Computed values

According to RPBE//r2SCAN+rVV10, the reaction Zn(THF)* + 2 F* → Zn vacancy + ZnF2(THF)(g) at a top Zn atom (originally bonded to 4 F and 1 O) on fluorinated wurtzite ZnO(10-10), with 11.9 F per nm² (1.34 nm² cell) (remark: not checked against measurements; the surface is metastable, as it has a lower form) has a desorption energy of the etching product of 0.74 eV.
According to DFT (r2SCAN), one argon atom captured by a single vacancy in metallic rhodium (space group Fm-3m) (Ar coordinated by 12 Rh) has a lowest of the three local vibrational mode energies of Ar (host atoms fixed) of 21 meV, an intermediate ħω of the three localized Ar modes in a rigid host lattice of 21 meV and a highest vibrational mode energy ħω of Ar (host atoms fixed) of 21 meV.
At the RPBE//rev-vdW-DF2 level, breakdown of Mo(C6H6)2 already adsorbed on molybdenum (110) into Mo(C6H6)* and C6H6* (remark: the path may rise further; only an estimate, as no saddle converged) shows a barrier height from the adsorbed reactant to the transition state of 0.07 eV and a transition-state level on the energy profile, with the gas-phase reactant as zero of -0.10 eV.
At the rev-vdW-DF2 level, an ordered monolayer of the thiol C12H26S (R-SH → RS* + H*, R = dodecyl, H* on a surface anion) on bare rutile TiO2(110) (remark: not checked against measurements; sensitive to the slab's thickness; a small difference, which magnifies errors; at one density or more, not every molecule is bonded to the surface; at one density or more, protons moved, so the layer isn't quite the equation's product) shows a differential reaction energy per molecule from 3.49 to 5.23 molecules/nm² (negative = favorable) of -1.1 eV.
According to r2SCAN with semicore states, a Zn atom (bonded to 4 O at 1.89 to 2.05 Å) in amorphous phase of In-Ga-Zn-O with 1:1:4 cation stoichiometry (pristine structure from quench run 2) (remark: such values missed their lab check; a learned potential made the glass) has a ⁶⁷Zn quadrupolar coupling constant C_Q of -21.7 MHz.
At the ωB97M-V//ωB97X-D3(BJ) level, the dissociative attachment process e + WFCl5 → F⁻ + WCl5 in the gas phase (remark: not checked against measurements) shows an Eth (thermochemical, 0 K) of 0.24 eV.
At the PBE0-D3(BJ)//ωB97X-D3(BJ) level, the gas-phase dissociative ionization e⁻ + ZnEt(iPr) → Zn(iPr) + C2H5⁺ + 2 e⁻ (remark: not checked against measurements) shows an Eth (thermochemical, 0 K) of 10.75 eV.
At the PBEsol ΔSCF on r2SCAN+rVV10 geometries level, a Ru atom (in C7H9Ru; bonded to 5 C, and to 3 O of the surface) of the adsorbed product of the step O-H* + Ru(EtCp)2 → O-Ru(EtCp)* + EtCpH on surface-hydroxylated (0001) α-Al2O3 (areal density of bridging OH = 15.3 nm⁻²) (adsorption density 0.73 nm⁻²) (remark: not checked against measurements; the product may have lower forms; less sure for a transition metal in a compound) shows a core-level Ru 3d5/2 binding-energy shift (relative to Ru bonded to 10 C in gaseous Ru(EtCp)2) of -1.27 eV.
According to rev-vdW-DF2, Ti(N(CH3)2)2(NH3)Cl adsorbed on N/Ti-terminated TiN(100) has a shortest Ti–N bond length between adsorbate and surface of 1.97 Å, a nearest-neighbor distance from adsorbate Ti to surface Ti of 2.91 Å, a shortest N–Ti bond length between adsorbate and surface of 2.22 Å, a shortest Cl–Ti bond length between adsorbate and surface of 2.60 Å, a longest intra-adsorbate Ti-N bond length of 2.31 Å and a longest intra-adsorbate C-N bond length of 1.47 Å.
At the vdW-DF2 level, PH3 adsorbed on the bare (0001) facet of Co (undissociated, 1.19 molecules/nm²) (remark: at best metastable, as a reacted form is lower in r2SCAN+rVV10) shows a shortest bond from adsorbate P to surface Co of 2.24 Å.
According to r2SCAN + harmonic transition-state theory, interstitial Cl (Cl_{i}) diffusion in IrAl (space group Pm-3m) (in 1 bar HCl + 1 bar H2, dilute limit assumed, compound phases excluded) (remark: not checked against measurements; the real crystal is probably full of vacancies, unlike this ideal one; the small cell strains the interstitial, raising its energy; the small cell strains the saddle, raising its energy) has a base-10 logarithm of the permeability in atoms per meter per second at 100 °C of -119.9, a base-10 logarithm of the permeability in atoms per meter per second at 400 °C of -58.8 and a base-10 logarithm of the permeability in atoms per meter per second at 800 °C of -30.4.
At the HISS level, an In dangling-bond defect (two In–P back bonds, one In–O) in the interfacial region of Al2O3 on In-terminated InP(001) (0.4 Å into the InP from interface 2, the lower cation-terminated (001) face of InP against Al2O3, total charge 0, reaction: In• + H2 → In-H + H) (remark: one path at one site in one model; the released atom ends up bonded, not free; an end point may not be fully relaxed; may include a change elsewhere in the stack; not checked against measurements) shows an E(separated products) − E(separated reactants) of 1.75 eV.
According to HSE06 (partly with r2SCAN force constants) + T-matrix and Boltzmann transport, Li substituting for Hf (Li_{Hf}) in monoclinic hafnium dioxide (space group P21/c) (q = -3, without phonon-carrier scattering, orientational average) (remark: the same calculation in r2SCAN missed its lab check on dopants that give free carriers; the defect's scattering is probably a little low; the host's anharmonic force constants fit less well than usual; rough, as an atom is too loosely held to be harmonic) has a lattice thermal conductivity at room temperature for a defect concentration of 1 × 10¹⁷ cm⁻³ of 13.0 W/(m K), a phononic thermal conductivity at room temperature with 1 × 10¹⁸ defects per cubic centimeter of 13.0 W/(m K), a lattice thermal conductivity (LTC) with 1 × 10^19 defects/cm^3 at room temperature of 12.4 W/(m K), a lattice thermal conductivity (LTC) with 1 × 10^20 defects/cm^3 at room temperature of 9.27 W/(m K) and a phonon thermal conductivity at room temperature and a defect density of 1 × 10²¹ cm⁻³ of 4.25 W/(m K).
At the transition-state theory on r2SCAN+rVV10 level, HfI4 adsorbed on bare TiSi2 (C54) (001) (1.57 nm² periodic slab model) (remark: not checked against measurements; the slab has a lower form) shows an Arrhenius E_des for intact molecular desorption at 250 °C of 4.73 eV, a log10 of the pre-exponential factor for molecular desorption in s⁻¹ at 250 °C of 18.7, a log10(k_des/s⁻¹) for molecular desorption at 150 °C of -37.6, a log10(k_des/s⁻¹) for molecular desorption at 250 °C of -26.8, a log10(k_des/s⁻¹) for molecular desorption at 350 °C of -19.5 and a log10(k_des/s⁻¹) for molecular desorption at 450 °C of -14.3.
According to one-shot HSE06 on r2SCAN+rVV10 orbitals and geometries, a freestanding ZrO2 membrane with (001) faces and 8 cation layers, derived from the tetragonal P42/nmc polymorph (Miller indices based on a 3.6 × 3.6 × 5.2 Å unit cell, relaxed in-plane lattice constants, areas taken before relaxation, unpassivated) (remark: not checked against measurements; the film left that phase as it relaxed, and what it became depends on the search) has a surface excess energy per unit area relative to the parent crystal, averaged over both sides of 0.878 J/m² and an energy with respect to the bulk monoclinic (P21/c) phase of 273.6 meV per cation.
According to PBE0-D3(BJ) on r2SCAN+rVV10 geometries, the reaction Si-Si + H2 → Si-H + H-Si of one molecule with one Si-Si bond in hydrogenated amorphous silicon, with 10% H (modelled as H12Si108) (at one 2.36 Å bond picked as typical, with the attacked Si bonded to 4 Si, and the leaving Si to 4 Si at angles of 88°, 102° and 111° to the bond) (remark: the same calculation in r2SCAN+rVV10 missed its lab check on reaction energies; a learned potential made the glass; other bonds change too; some cells of the glass have a lower form) has a ΔE_rxn (vs. free molecule + empty glass, negative = favourable) of 0.92 eV.
According to RPBE//r2SCAN+rVV10, the reaction Zn* + F* + Sn(acac)2(g) → Zn(acac)* + SnF(acac)(g) at a top Zn atom (originally bonded to 5 F) on ZnF2(110) (1.65 nm² cell) (remark: not checked against measurements) has a reaction energy of ligand uptake of -0.08 eV.
At the r2SCAN+rVV10 level, a free-standing wurtzite (P6_3mc) GaN(0001) slab with 6 cation layers (adsorption of NH2⁻ at the positive polar face and H⁺ at the opposite face, each at an areal density of 3 per 35 Å², 2×2 cell) (remark: not checked against measurements; sensitive to the arrangement of H) shows a vacuum level offset ΔE_vac (positive polar face minus negative polar face) of 1.42 eV.
According to HSE06 (partly with r2SCAN force constants) + T-matrix and Boltzmann transport, Hf substituting for C (Hf_{C}) in 3C-silicon carbide (uncharged, Hf shifted off its lattice site, akin to an interstitial next to a vacancy, 1E20 defects per cm³, temperature 300 K, relaxation-time approx.) (remark: the same calculation in r2SCAN missed its lab check; may not be converged in the phonon mesh; from a small supercell, whose images affect the defect strongly) has a frequency at which the cumulative κL reaches 50% of its total of 1.9 THz and a cutoff phonon mean free path for 50% accumulation of κ_lat of 710 nm.
According to DFT (PBEsol), the band of the N-H stretch of hydrogen-bonded NH bonded to two Si (one mode per cell) on amorphous Si3N4 with 4.3 F and 4.3 NH per nm² (slab model with a cell area of 1.2 nm²) (remark: such values missed their lab check in r2SCAN+rVV10; one small patch, and a learned potential made the glass) has an ω_harm of 3415 cm^-1.
According to DFT (r2SCAN), an O atom (bonded to 1 In and 2 Ga; 2.68 Å from the defect) at an O vacancy holding one H (charge +1; as H on metal; the missing O was bonded to 1 In, 1 Ga and 2 Zn; nearest metals Zn at 1.7 Å, Zn at 1.8 Å, Ga at 2.1 Å, In at 3.0 Å and Zn at 3.2 Å) in melt-quenched amorphous InGaZnO4 (quench rate 3 K/ps) (remark: such values missed their lab check; a learned potential made the glass; includes a lasting rearrangement of the glass) has a C_Q (e²qQ/h) of ¹⁷O of 3.94 MHz and an EFG tensor asymmetry of 0.20.
At the DFT (r2SCAN) level, polar orthorhombic Hf0.5Zr0.5O2 (space group 29) with a cation-site Si fraction of 6.25% ((111) thin film under -2% epitaxial strain, equal biaxial, one Hf15Zr15Si2O64 SQS supercell, single-domain, Cartesian 1 along the longest lattice vector of the polar cell, 3 along +P with fluorite as the zero of polarization) (remark: not checked against measurements) shows an elastic stiffness C44 of 81 GPa, an elastic stiffness C55 of 28 GPa and an elastic stiffness C66 of 86 GPa.
At the r2SCAN+rVV10//rev-vdW-DF2 level, Al(acac)* → Al* + acac* on the Ru(0001) surface (acac: acetylacetonate) (remark: the same calculation in rev-vdW-DF2 missed its lab check; DFT didn't follow the whole path) shows a barrier height from the adsorbed reactant to the transition state of 1.36 eV.
At the transition-state theory on HSE06-D3(BJ)//r2SCAN+rVV10 level, TaCl5 adsorbed on methylated a-SiO2 (SiOCH model) with 2.8 Si-CH3 and 1.4 OH per nm² (1.45 nm² periodic slab model) (remark: not checked against measurements; one patch of a glass that a learned potential made; the slab may have a lower form) shows an Arrhenius E_des for intact molecular desorption at 250 °C of 0.97 eV, a log10(k_des/s⁻¹) for molecular desorption at 150 °C of 6.0, a log10(k_des/s⁻¹) for molecular desorption at 250 °C of 8.2, a log10(k_des/s⁻¹) for molecular desorption at 350 °C of 9.7 and a log10(k_des/s⁻¹) for molecular desorption at 450 °C of 10.8.
At the ωB97M-V//ωB97X-D3(BJ) level, electron-impact polar dissociation of CoH gas to H⁻ + Co⁺ (remark: not checked against measurements) shows an Eth (thermochemical, 0 K) of 9.32 eV.
At the scalar-relativistic r2SCAN level, an isolated pair of neutral He and Ni atoms (lowest electronic state found, spin-unrestricted) shows a net number of unpaired electrons at 0.6 Å of 0.00, a net number of unpaired electrons at 0.7 Å of 0.00, a net number of unpaired electrons at 0.8 Å of 0.00, a net number of unpaired electrons at 0.9 Å of 0.00, a net number of unpaired electrons at 1 Å of 0.00 and a net number of unpaired electrons at 1.1 Å of 0.00.
At the DFT (r2SCAN) level, cleavage on the (100) plane of NbC (space group Fm-3m) (cut between atomic planes 2.24 Å apart, with Nb and C outermost on both sides) shows an unrelaxed E_sep (opening δ = 1.05 Å) of 2.599 J/m², an unrelaxed E_sep (opening δ = 1.4 Å) of 3.067 J/m², an unrelaxed E_sep (opening δ = 1.9 Å) of 3.438 J/m², an unrelaxed E_sep (opening δ = 2.6 Å) of 3.677 J/m², an unrelaxed E_sep (opening δ = 3.6 Å) of 3.810 J/m² and an ideal work of separation (rigid, fully separated) of 3.865 J/m².
At the r2SCAN-D4//ωB97X-D3(BJ) level, the gas-phase dissociation HfF2Cl → HfF2 + Cl (remark: not checked against measurements; the spin-orbit correction may lower a closed shell slightly too much) shows an energy required to break the bond at T = 0 K of 5.37 eV.
At the DFT (PBEsol) level, Ca3Ti2O7 (Ruddlesden-Popper) ((001) film at -2% biaxial strain, space group Cmc21, the ideal Ruddlesden-Popper cell's axes a ≤ b) (remark: not checked against measurements) shows an average polar displacement of Ti along a of 0.019 Å, an average polar displacement of Ti along b of 0.019 Å and a mean Ti polar displacement ⟨uc⟩ of 0.000 Å.
At the DFT (r2SCAN) level, an In atom (bonded to 6 O at 2.12 to 2.24 Å) in amorphous phase of In-Ga-Zn-O with 2:1:2 cation stoichiometry (pristine structure from quench run 3) (remark: such values missed their lab check, which had only other elements; a learned potential made the glass) shows a C_Q(¹¹⁵In) of -177 MHz and an EFG tensor asymmetry of 0.49.
According to r2SCAN+rVV10, a surface Ge atom (bonded to H and 2 Ge; 0.3 Å above the adsorbate-free surface's top heavy atom) beside intact adsorbed 1,3-dimethylimidazol-2-ylidene on (2×1)-reconstructed Si0.5Ge0.5(100) with each dimer atom capped by a single H (adsorption density 0.82 nm⁻²) (remark: one random arrangement of the alloy; at best metastable, as a reacted form is lower; a bond of the surface opens) has a d(Ge–H) of 1.58 Å, a shortest Ge-Ge bond distance of 2.46 Å and a longest Ge-Ge bond distance of 2.48 Å.
At the PBE0-D3(BJ) level, gaseous SnF2(OH)2 shows a R(Sn-F), central atom-ligand of 1.901 Å, a R(Sn-O), central atom-ligand of 1.924 Å, an IAO partial charge of the central Sn atom of 2.05 e and a QTAIM charge on the central Sn of 2.59 e.